Simulation summary

a Si dangling bond (backed by two Si and one O) near the interface of HfO2 on Si(001), 0.6 Å into the Si from interface 2, the lower (001) face of Si against HfO2, total charge 0, reaction: among the atoms of Si-F + H2O, a step that breaks Si-F, Hf-O, O-Hf, Hf-O and O-H and forms Si-O, O-Hf, O-H, Hf-F and Hf-O / HSE06 hybrid DFT (remark: one path at one site in one model; an end point may not be fully relaxed; the path dips below its end; the products have a lower arrangement; not checked against measurements) / energy of the final state with respect to the neutral passivated site alone and a free H<sub>2</sub>O molecule 0.56 eV
O3≡Si• dangling bond near the SiO<sub>2</sub>/Si(001) interface, 3.1 Å into the amorphous SiO2 from interface 1, total charge 0, reaction: Si-Cl + H2O → Si-OH + HCl / r2SCAN meta-GGA (remark: one path at one site in one model; the products have a lower arrangement; not checked against measurements) / energy of the final state with respect to the neutral passivated site alone and a free H<sub>2</sub>O molecule -0.37 eV
a Si dangling bond (backed by one Ge, one O and one Si) near the interface of HfO2/SiO2 on Si0.5Ge0.5(001) strained to Si, 0.4 Å into the Si0.5Ge0.5 from interface 4, the lower (001) face of Si0.5Ge0.5 against SiO2, total charge 0, reaction: Si-H + H2O → Si-OH + H2 / r2SCAN+rVV10 (remark: one path at one site in one model; the products have a lower arrangement; not checked against measurements) / energy of the final state with respect to the neutral passivated site alone and a free H<sub>2</sub>O molecule -0.60 eV